Calculated properties

## Ga<sub>2</sub>MnTi in Cmmm
AM05 results
electronic density of states near the Fermi level (within about 0.2 eV): 0.659 states/eV per atom
spin polarization near the Fermi level: 4.41 %
largest atomic spin magnetic moment: 2.405 μB

## TaNb2C3 in I4/mmm
RPBE results
electronic density of states near the Fermi level (within about 0.2 eV): 0.298 states/eV per atom

## Ba2CaOsO6 in Fm-3m, at 3 GPa
PBE results
electronic density of states near the Fermi level (within about 0.2 eV): 0.477 states/eV per atom
spin polarization near the Fermi level: 81.68 %
largest atomic spin magnetic moment: 1.259 μB

## Nb<sub>2</sub>SnPbO<sub>6</sub> in P4/mmm, under biaxial strain of +1.6% in the (100) plane
PBE results
electronic density of states near the Fermi level (within about 0.2 eV): 0.422 states/eV per atom

## SnGe<sub>3</sub> in R3m, uniaxially strained by +2% along [0001]
PBE results
electronic density of states near the Fermi level (within about 0.2 eV): 0.090 states/eV per atom
E<sub>strain</sub>: 3.268 meV per atom
uniaxial stress σ (positive in tension): 1.923 GPa

## Zr2WMoN4 in Cm, +1% biaxial strain in the (001) plane, other dimensions held
PBEsol results
electronic density of states near the Fermi level (within about 0.2 eV): 0.300 states/eV per atom
E<sub>strain</sub>: 4.970 meV per atom
average in-plane normal stress (+ tensile, − compressive): 7.340 GPa

## ZrS2 in Fm-3m
PBEsol results
remark: doubtful
electronic density of states near the Fermi level (within about 0.2 eV): 0.197 states/eV per atom

## GeSi<sub>3</sub>C<sub>3</sub>Sn in P3m1, under biaxial strain of +1.2% in the (11-20) plane
GFN1-xTB (tight binding) results
electronic density of states near the Fermi level (within about 0.2 eV): 0.132 states/eV per atom
E<sub>strain</sub>: 3.730 meV per atom
average in-plane normal stress (+ tensile, − compressive): 3.531 GPa

## VSiC<sub>2</sub> in P6<sub>3</sub>mc, under uniaxial strain of -2.25% in the [1-100] direction, other dimensions fixed
LDA results
electronic density of states near the Fermi level (within about 0.2 eV): 0.508 states/eV per atom

## CuHf in P-6m2
SCAN results
electronic density of states near the Fermi level (within about 0.2 eV): 0.886 states/eV per atom
Fermi velocity averaged over the Fermi surface: 3.424 10⁵ m/s

## PtNi<sub>3</sub> in Pm-3m, with the lattice vectors of Ni<sub>3</sub>Fe
SCAN results
electronic density of states near the Fermi level (within about 0.2 eV): 1.167 states/eV per atom
spin polarization near the Fermi level: -66.78 %
largest atomic spin magnetic moment: 0.780 μB

## GaInLa in P-6m2, under biaxial strain of -1.5% in the (10-10) plane
PBE+D4 results
electronic density of states near the Fermi level (within about 0.2 eV): 0.576 states/eV per atom
Fermi velocity averaged over the Fermi surface: 4.874 10⁵ m/s

## VTeF<sub>2</sub> in P4/mmm
LDA+U results
remark: not the ground state
electronic density of states near the Fermi level (within about 0.2 eV): 0.344 states/eV per atom
Fermi velocity averaged over the Fermi surface: 5.009 10⁵ m/s
spin polarization near the Fermi level: -1.91 %
largest atomic spin magnetic moment: 1.860 μB

## WVS4 in P-6m2, +1% biaxial strain in the (0001) plane
optB88-vdW results
electronic density of states near the Fermi level (within about 0.2 eV): 0.353 states/eV per atom
spin polarization near the Fermi level: -39.71 %
largest atomic spin magnetic moment: 0.651 μB

## PbSn<sub>2</sub>Si in P3m1, with the lattice vectors of Sn<sub>2</sub>GeSi
PBE results
electronic density of states near the Fermi level (within about 0.2 eV): 0.154 states/eV per atom

## VGe<sub>3</sub> in Pm-3n, uniaxially strained by +2.4% along [111]
RPBE results
electronic density of states near the Fermi level (within about 0.2 eV): 0.549 states/eV per atom
spin polarization near the Fermi level: -35.25 %
largest atomic spin magnetic moment: 1.379 μB

## TaO<sub>2</sub> (tantalum dioxide), nanosheet
PBE results
electronic density of states near the Fermi level (within about 0.2 eV): 0.907 states/eV per atom

## SnIn<sub>2</sub>CuAu<sub>4</sub> in Pmm2, at a pressure of 16 GPa
r2SCAN results
electronic density of states near the Fermi level (within about 0.2 eV): 0.291 states/eV per atom

## VLiO<sub>2</sub> in R-3m
revPBE results
electronic density of states near the Fermi level (within about 0.2 eV): 0.536 states/eV per atom
Fermi velocity averaged over the Fermi surface: 2.865 10⁵ m/s

## ZrTaWSi6 in P2, +1.5% uniaxial strain along [010]
rSCAN results
electronic density of states near the Fermi level (within about 0.2 eV): 0.286 states/eV per atom

## W3GeSi5 in Fmm2, +3% biaxial strain in the (001) plane
PBEsol results
remark: doubtful: the average over energy may be far from the value at the Fermi level itself, and can even change the other way
electronic density of states near the Fermi level (within about 0.2 eV): 0.098 states/eV per atom

## VHf<sub>2</sub>CN<sub>2</sub> in Immm, under biaxial strain of -2.4% in the (001) plane
PBE results
remark: doubtful
electronic density of states near the Fermi level (within about 0.2 eV): 0.430 states/eV per atom
E<sub>strain</sub>: 23.67 meV per atom
average in-plane normal stress (+ tensile, − compressive): -14.47 GPa

## Mo2N in I41/amd, +3.6% biaxial strain in the (001) plane
LDA results
electronic density of states near the Fermi level (within about 0.2 eV): 0.667 states/eV per atom

## Pb<sub>3</sub>Si in P-4m2
PBE results
electronic density of states near the Fermi level (within about 0.2 eV): 0.292 states/eV per atom
Fermi velocity averaged over the Fermi surface: 5.945 10⁵ m/s

## TiMo3N2 in Imm2, +2% biaxial strain in the (001) plane
PBE results
electronic density of states near the Fermi level (within about 0.2 eV): 0.436 states/eV per atom
E<sub>strain</sub>: 15.61 meV per atom
average in-plane normal stress (+ tensile, − compressive): 10.05 GPa

## Cd<sub>2</sub>AsCl in R-3m, at a pressure of 6 GPa
WC results
electronic density of states near the Fermi level (within about 0.2 eV): 0.204 states/eV per atom
Fermi velocity averaged over the Fermi surface: 6.228 10⁵ m/s

## Na2Au in I4/mcm
WC results
remark: doubtful
electronic density of states near the Fermi level (within about 0.2 eV): 0.323 states/eV per atom

## ZrGe<sub>2</sub> (zirconium digermanide) in Cmcm, uniaxially strained by +3.6% along [100]
rSCAN results
electronic density of states near the Fermi level (within about 0.2 eV): 0.255 states/eV per atom

## Ni<sub>4</sub>SiGe<sub>3</sub> in Pm, +3.6% shear deformation between [001] and [010]
AM05+SOC results
electronic density of states near the Fermi level (within about 0.2 eV): 0.299 states/eV per atom

## Zr2SSeTe2 in P3m1, +2.25% shear strain between [11-20] and [1-100]
LDA results
electronic density of states near the Fermi level (within about 0.2 eV): 0.222 states/eV per atom
E<sub>strain</sub>: 1.423 meV per atom
shear stress τ: 0.807 GPa

## Zr<sub>3</sub>HfC<sub>4</sub> in Pm-3m, +2.4% (110) biaxial strain, out-of-plane dimension fixed
RPBE results
electronic density of states near the Fermi level (within about 0.2 eV): 0.146 states/eV per atom

## W<sub>2</sub>GeSi<sub>3</sub> in Cm, under uniaxial strain of +2% in the [001] direction, other dimensions fixed
r2SCAN results
electronic density of states near the Fermi level (within about 0.2 eV): 0.093 states/eV per atom
E<sub>strain</sub>: 6.965 meV per atom
uniaxial stress σ (positive in tension): 7.968 GPa